DFT results

We ran GGA-PBEsol on the (100) surface of BaSrCrO4 (P21/m) (11.1 Å film) and found that its E_vac − E_CBM is 2.5 eV.